At the r²SCAN+rVV10 level, the band of the antisymmetric Si-O stretch of O bonded to two Si (2 modes per cell) at the reacting site after the step O-H* + SiPh(OMe)3 → O-SiPh(OMe)2* + MeOH on hydroxylated α-cristobalite SiO$_2$(101) (single silanols, 4.9 OH/nm²) (lateral cell size 1.6 nm²) (remark: the product may have lower forms) shows a d$_{avg}$ of the bonds involved in the stretching mode of 1.613 Å, a Cartesian force constant of the bonded pair projected onto the bond axis of 26.7 eV/Å² and a proportion of the band due to the named motion of 49 %.